Calculated properties

the solution-phase reaction H3PO4 + Hf(OH)3(OHfF3) → P(O)(OH)2(OHfF3) + Hf(OH)4 (solvent: water) (undissociated molecules at 1 mol/L in pure water, no explicit solvent) was studied in ωB97M-V/C-PCM//B3LYP-D4 (remark: checked against only a few measurements), where its ΔG of reaction (25 °C) equals 19.1 kJ/mol.
Within PBE0-D3(BJ)/SMD//B3LYP-D4, the solution-phase reaction H2O + GeF(OH)(SiH3)2 → GeF(OH)2(SiH3) + SiH4 (solvent: water) (undissociated molecules at 1 mol/L in pure water, no explicit solvent) (remark: checked against only a few measurements) is found to have a ΔG of reaction (25 °C) of -27.5 kJ/mol.
the solution-phase reaction HBr + Al(OH)2(PH2)(H2O) → PH3 + AlBr(OH)2(H2O) (solvent: water) (undissociated molecules at 1 mol/L in pure water, no explicit solvent) was studied in ωB97M-V/SMD//B3LYP-D4 (remark: checked against only a few measurements), where its ΔG of reaction (25 °C) equals -131.5 kJ/mol and its Δ_rE (electronic) equals -131.9 kJ/mol.
the solution reaction HF + SiF3(Si(GeH3)(SiH3)2) → SiF4 + SiH(GeH3)(SiH3)2 (solvent: water) (undissociated molecules at 1 mol/L in pure water, no explicit solvent) was studied in r2SCAN-D4/SMD//B3LYP-D4 (remark: checked against only a few measurements; the continuum hydrates HF too weakly), where its ΔG of reaction (25 °C) equals -117.5 kJ/mol.
Within ωB97M-V/SMD//B3LYP-D4, the reaction HF + In(OH)2(NHInF2(H2O))(H2O) → In(OH)2(NH2)(H2O) + InF3(H2O) in water (undissociated molecules at 1 mol/L in pure water, no explicit solvent) (remark: checked against only a few measurements; the continuum hydrates HF too weakly) is found to have a ΔG of reaction (25 °C) of -22.2 kJ/mol and a Δ_rE (electronic) of -3.7 kJ/mol.
the solution-phase reaction CH3C(O)OOH + SiH3(NH2) → CH3COOH + SiH2(OH)(NH2) (solvent: water) (undissociated molecules at 1 mol/L in pure water, no explicit solvent) was studied in ωB97M-V/SMD//B3LYP-D4 (remark: checked against only a few measurements), where its ΔG of reaction (25 °C) equals -442.9 kJ/mol and its Δ_rE (electronic) equals -449.8 kJ/mol.
Within LC-ωPBE-D3(BJ)/SMD//B3LYP-D4, the solution-phase reaction HF + SiF(OH)(GeH3)2 → SiF2(OH)(GeH3) + GeH4 (solvent: water) (undissociated molecules at 1 mol/L in pure water, no explicit solvent) (remark: checked against only a few measurements; the continuum hydrates HF too weakly) is found to have a ΔG of reaction (25 °C) of -132.5 kJ/mol.
the aqueous reaction H2O + Sn(OH)(OSnOH) → Sn(OH)2 + Sn(OH)2 (undissociated molecules at 1 mol/L in pure water, no explicit solvent) was studied in LC-ωPBE-D3(BJ)/SMD//B3LYP-D4 (remark: checked against only a few measurements), where its ΔG of reaction (25 °C) equals -6.1 kJ/mol.
Within ωB97M-V/SMD//B3LYP-D4, the aqueous reaction NH2OH + SiH3(GeH3) → GeH2(ONH2)(SiH3) + H2 (undissociated molecules at 1 mol/L in pure water, no explicit solvent) (remark: checked against only a few measurements) is found to have a ΔG of reaction (25 °C) of 13.5 kJ/mol and a Δ_rE (electronic) of 15.4 kJ/mol.
Within PBE0-D3(BJ)/SMD//B3LYP-D4, the solution-phase reaction Br2 + Zn(OH)(SH)(H2O)2 → SHBr + ZnBr(OH)(H2O)2 (solvent: water) (undissociated molecules at 1 mol/L in pure water, no explicit solvent) (remark: checked against only a few measurements) is found to have a ΔG of reaction (25 °C) of -97.5 kJ/mol.
Within ωB97M-V/SMD//B3LYP-D4, the solution-phase reaction HCl + Ge(OH)3(NHGeF3) → GeF3Cl + Ge(OH)3(NH2) (solvent: water) (undissociated molecules at 1 mol/L in pure water, no explicit solvent) (remark: checked against only a few measurements) is found to have a ΔG of reaction (25 °C) of -16.1 kJ/mol and a Δ_rE (electronic) of -14.5 kJ/mol.
the aqueous reaction HF + SiF(OH)2(GeH3) → SiF2(OH)2 + GeH4 (undissociated molecules at 1 mol/L in pure water, no explicit solvent) was studied in PBE0-D3(BJ)/SMD//B3LYP-D4 (remark: checked against only a few measurements; the continuum hydrates HF too weakly), where its ΔG of reaction (25 °C) equals -122.9 kJ/mol.
Within r2SCAN-D4/SMD//B3LYP-D4, the aqueous reaction HF + H12Si6 (SMILES [SiH2]1[SiH2][SiH2][SiH2][SiH2][SiH2]1) → SiH2F(SiH2SiH2SiH2SiH2SiH3) (undissociated molecules at 1 mol/L in pure water, no explicit solvent) (remark: checked against only a few measurements; the continuum hydrates HF too weakly) is found to have a ΔG of reaction (25 °C) of -65.0 kJ/mol.
Within LC-ωPBE-D3(BJ)/SMD//B3LYP-D4, the solution-phase reaction HF + Ti(OH)3(OSiF3) → SiF4 + Ti(OH)4 (solvent: water) (undissociated molecules at 1 mol/L in pure water, no explicit solvent) (remark: checked against only a few measurements; the continuum hydrates HF too weakly) is found to have a ΔG of reaction (25 °C) of 9.8 kJ/mol.
the solution-phase reaction HBr + AlCl2(SbH2)(H2O) → AlBrCl2(H2O) + SbH3 (solvent: water) (undissociated molecules at 1 mol/L in pure water, no explicit solvent) was studied in r2SCAN-D4/SMD//B3LYP-D4 (remark: checked against only a few measurements), where its ΔG of reaction (25 °C) equals -109.5 kJ/mol.
Within ωB97M-V/C-PCM//B3LYP-D4, the solution-phase reaction HBr + Zn(OH)(SeH)(H2O)2 → ZnBr(OH)(H2O)2 + SeH2 (solvent: water) (undissociated molecules at 1 mol/L in pure water, no explicit solvent) (remark: checked against only a few measurements) is found to have a ΔG of reaction (25 °C) of -53.6 kJ/mol.